Calculated properties

When ZrTa3Ir4Si4 (Pm) is calculated with r²SCAN, the unit-cell edge length a is 6.437 Å, the b lattice parameter is 3.824 Å and the c is 7.304 Å.

We ran GGA-PBEsol on a (10-10) film of PtAg5 (about 13 Å thick ({11-20} on the underlying hexagonal axes)) and found that its unit-cell edge length a is 4.673 Å, its b lattice parameter is 4.920 Å, its average nearest-neighbor distance is 2.775 Å and its z_max − z_min of the atomic positions is 11.26 Å.

When copper incorporated on the vanadium sublattice (Cu_V) in alpha-Sr2VO4 (1 in 5) is calculated with r²SCAN, the unit-cell edge length a is 3.853 Å, the c is 12.47 Å, the mean distance between the dopant and its 6 nearest neighbours is 2.042 Å and the change in average atomic volume is 1.186 %.

We ran r²SCAN on Au substituting for Ag (site 2 of 2) in Ag3PSe4 (Pmn21) (1 in 12) and found that its unit-cell edge length a is 8.005 Å, its b lattice parameter is 7.274 Å, its c is 6.767 Å, its mean distance between the dopant and its 6 nearest neighbours is 2.904 Å and its change in average atomic volume is 1.025 %.

We ran r²SCAN on lead incorporated on the tin sublattice (Pb_Sn) in CdIn2SnAs4 (I-42m) (1 in 4) and found that its unit-cell edge length a is 6.148 Å, its c is 12.14 Å, its mean distance between the dopant and its 4 nearest neighbours is 2.707 Å and its change in average atomic volume is 0.711 %.

We ran r²SCAN on arsenic incorporated on the copper sublattice (As_Cu) in NiAs-type SnCu (1 in 16) and found that its unit-cell edge length a is 4.193 Å, its c is 5.010 Å, its mean distance between the dopant and its 8 nearest neighbours is 2.792 Å and its change in average atomic volume is 2.587 %.

When Ti2Ir6B (P4/mmm) is calculated with r²SCAN, the unit-cell edge length a is 3.996 Å and the c is 7.787 Å.

We ran r²SCAN on phosphorus incorporated on the sulfur sublattice (P_S) in CuBSSe (Cc) (1 in 10) and found that its unit-cell edge length a is 7.276 Å, its b lattice parameter is 7.280 Å, its c is 5.862 Å, its mean distance between the dopant and its 2 nearest neighbours is 1.948 Å and its change in average atomic volume is 0.216 %.

When bromine incorporated on the fluorine sublattice (Br_F) in BaZnCO3F2 (P63/m) (1 in 12) is calculated with r²SCAN, the unit-cell edge length a is 4.893 Å, the c is 10.12 Å, the average distance from the dopant site to its nearest neighbor is 2.419 Å and the change in average atomic volume is 4.853 %.

We ran GGA-PBEsol on MoRuCoAl9 (P1) and found that its unit-cell edge length a is 4.854 Å, its b lattice parameter is 4.854 Å and its c is 8.912 Å.

When gallium incorporated on the zinc sublattice (Ga_Zn) in Cu2ZnSiSSe3 (Cm) (1 in 4) is calculated with r²SCAN, the unit-cell edge length a is 7.775 Å, the b lattice parameter is 7.805 Å, the c is 6.636 Å, the mean distance between the dopant and its 4 nearest neighbours is 2.543 Å and the change in average atomic volume is 1.273 %.

When CrCu8 (I4/mmm) is calculated with r²SCAN, the unit-cell edge length a is 7.660 Å, the c is 3.648 Å, the ρ_calc is 8.695 g/cm³, the average nearest-neighbor distance is 2.518 Å and the shortest nearest-neighbor distance is 2.506 Å.

When Cd substituting for Ca in Ca2MgPd3Sb4 (P-4m2) (1 in 8) is calculated with r²SCAN, the unit-cell edge length a is 4.389 Å, the c is 11.99 Å, the mean distance between the dopant and its 16 nearest neighbours is 3.525 Å and the change in average atomic volume is -0.320 %.

When indium incorporated on the aluminum sublattice (In_Al) (site 2 of 3) in Ti2Cu3Al3 (Pmmm) (1 in 12) is calculated with r²SCAN, the unit-cell edge length a is 3.835 Å, the b lattice parameter is 3.926 Å, the c is 7.609 Å, the mean distance between the dopant and its 12 nearest neighbours is 2.794 Å and the change in average atomic volume is 1.501 %.

When zirconium incorporated on the scandium sublattice (Zr_Sc) (site 3 of 3) in Sc3InAl3N7 (Cm) (1 in 9) is calculated with r²SCAN, the unit-cell edge length a is 9.623 Å, the b lattice parameter is 4.425 Å, the c is 6.870 Å, the mean distance between the dopant and its 6 nearest neighbours is 2.227 Å and the change in average atomic volume is 0.517 %.

We ran r²SCAN on V substituting for Zn in ZnCd3Se4 (P-43m) (1 in 4) and found that its unit-cell edge length a is 6.037 Å, its mean distance between the dopant and its 4 nearest neighbours is 2.516 Å and its change in average atomic volume is 0.786 %.